Computed values

With MACE-MPA-0 (machine-learned potential), we obtain for SrBaRhO₄ in I4mm a V/N of 15.1 Å³/atom.
Calculations on ordered Cd₀.₅Zn₀.₅F₂ in Cmmm with DFT-LDA yield a V/N of 12.8 Å³/atom.
Calculations on WMoSe4 in P-6m2 with PET-MAD-S 1.6+D3(BJ) (machine-learned potential) yield a V/N of 20.8 Å³/atom.
Calculations on Sc₂GeSiO₇ in Cm with AM05 yield a V/N of 12.0 Å³/atom.